Computed values

Within HSE06, InNa5F8 [R-3m] (R-3m starting geometry) is found to have a calculated direct band gap of 6.706 eV and an optical transition energy (median) of 15.99 eV.

Within r²SCAN, AuY3 [Cmcm] is found to have a density of states within about 0.2 eV of the Fermi energy of 1.385 states/eV per atom.